DFT results

Crystal & Symmetry & Case & Functional & Remark & Result \\
\hline
4H-carborundum & - & C$_{\mathrm{Si}}$–S$_{\mathrm{C}}$ center, 4H polytype, charge +1, spin 1/2, on the hexagonal site of C and the quasi-cubic site of Si, about Cs symmetry, nucleus: Si with 4 C at 1.87 to 1.95 Å, 3.06 Å from the atom with the most spin, mean of 2 alike & PBEsol on HSE06 geometries & - & net spin on the atom (in its Voronoi cell) 0.017 electrons \\
monoclinic hafnium dioxide & P2$_1$/c & Al$_{\mathrm{Hf}}$–La$_{\mathrm{Hf}}$ center, charge -1, spin 1/2, about C1 symmetry, nucleus: Hf with 7 O at 2.06 to 2.21 Å, 3.06 Å from the atom with the most spin & PBEsol on HSE06 geometries & this charge is never the stable one & net spin on the atom (in its Voronoi cell) -0.004 electrons \\
Si (elemental silicon) & - & Pt$_{\mathrm{Si}}$–Se$_{\mathrm{Si}}$ center, charge 0, spin 1, about C3v symmetry, nucleus: Si with 1 Pt at 2.32 Å and 3 Si at 2.34 to 2.36 Å, 2.32 Å from the atom with the most spin, mean of 3 alike & HSE06 & the ground state is unsure; sensitive to the k-mesh & net spin on the atom (in its Voronoi cell) 0.208 electrons; net s spin on the atom (in its PAW sphere) 0.014 electrons; net p spin on the atom (in its PAW sphere) 0.059 electrons; net d spin on the atom (in its PAW sphere) 0.006 electrons \\